First-principles data

Compound & Case & Method & Remark & Result \\
\hline
bilayer van der Waals heterostructure of MgBr$_{2}$ on ZrSe$_{2}$ with parallel AbC BcA stacking & stacking order: bottom → top, anions: uppercase, in-plane lattices: strained to match & rev-vdW-DF2 & not checked against measurements & valence band maximum relative to the vacuum above -5.715 eV; conduction band minimum relative to the vacuum above -5.234 eV \\
bilayer of GaSe-type GaInS2 (S-Ga-In-S from the bottom) on SnSe2 in AbC AbbA stacking & stacking order: bottom → top, anions: uppercase, in-plane lattices: strained to match & rev-vdW-DF2 with spin-orbit coupling & not checked against measurements & valence band maximum relative to the vacuum above (at Γ) -6.192 eV; share of the valence band maximum on layer 1 from the bottom 100 %; share of the valence band maximum on layer 2 from the bottom 0.00 %; conduction band minimum relative to the vacuum above (at M) -5.616 eV; share of the conduction band minimum on layer 1 from the bottom 94 %; share of the conduction band minimum on layer 2 from the bottom 6 % \\
untwisted (0°) GaSe bilayer with AbbA BccB interlayer registry & 1 GPa out-of-plane compression, bottom-to-top site notation, anions capitalized & rev-vdW-DF2 & not checked against measurements & valence band maximum relative to the vacuum above -5.607 eV; conduction band minimum relative to the vacuum above -4.314 eV \\
monolayer ZrSSe on monolayer HfSe$_{2}$, S-Zr-Se from the bottom, in AbC AbC stacking & stacking order: bottom → top, anions: uppercase, in-plane lattices: strained to match & optB86b-vdW & not checked against measurements & valence band maximum relative to the vacuum above -5.649 eV; conduction band minimum relative to the vacuum above -5.348 eV \\
bilayer of H-MoSeTe (Se-Mo-Te from the bottom) on H-MoSeTe (Te-Mo-Se from the bottom) in AbA BaB stacking & stacking sequence read from the bottom up, capital letters denote anions & rev-vdW-DF2 & not checked against measurements & valence band maximum relative to the vacuum above -4.421 eV; conduction band minimum relative to the vacuum above -3.761 eV \\
an NbOI2-type monolayer of NbOI2 & at +2% strain along the halogen-bridged axis with the other axis held, relaxed from a polar start & PBEsol with spin-orbit coupling & not checked against measurements & valence band maximum relative to the vacuum above (at Γ) -5.167 eV; conduction band minimum relative to the vacuum above (at Γ) -4.591 eV \\
bilayer of GaSe-type Ga2SeTe (Se-Ga-Ga-Te from the bottom) in AbbA CaaC stacking & stacking sequence read from the bottom up, capital letters denote anions & rev-vdW-DF2 with spin-orbit coupling & not checked against measurements & valence band maximum relative to the vacuum above (at Γ) -4.664 eV; share of the valence band maximum on layer 1 from the bottom 100 %; share of the valence band maximum on layer 2 from the bottom 0.00 %; conduction band minimum relative to the vacuum above (at Γ) -4.139 eV; share of the conduction band minimum on layer 1 from the bottom 25 %; share of the conduction band minimum on layer 2 from the bottom 75 % \\
two-dimensional TiOCl$_{2}$ monolayer with the NbOI$_{2}$-type lattice & optimized after seeding polar displacements & HSE06 on r²SCAN+rVV10 geometries & not checked against measurements; another form is lower than the polar one & valence band maximum relative to the vacuum above (at 0.50 of the way from Γ to X) -8.666 eV; conduction band minimum relative to the vacuum above (at Γ) -5.136 eV \\
bilayer of BiTeCl (Cl-Bi-Te from the bottom) on BiTeCl (Te-Bi-Cl from the bottom) in AbC BcA stacking & stacking sequence read from the bottom up, capital letters denote anions & r²SCAN+rVV10 & not checked against measurements & valence band maximum relative to the vacuum above (at 0.20 of the way from Γ to K) -6.095 eV; share of the valence band maximum on layer 1 from the bottom 50 %; share of the valence band maximum on layer 2 from the bottom 50 %; conduction band minimum relative to the vacuum above (at Γ) -4.048 eV; share of the conduction band minimum on layer 1 from the bottom 50 %; share of the conduction band minimum on layer 2 from the bottom 50 % \\